DFT results

With r²SCAN, we obtain for interstitial H near the interface of nitrided SiO$_2$ on 4H-SiC(11$\bar{2}$0) (amorphous SiO$_2$ layer, 4.9 Å away from interface 2, bonded to 1 oxygen when the charge is +1 and to 1 silicon when it is -1) (remark: one site in one model; shallow levels aren't counted; its depth differs with its charge) an equilibrium charge state for E$_F$ = E$_{VBM}$ of 4H-SiC of 1 e and a q(E$_F$ = E$_C$), 4H-SiC of -1 e.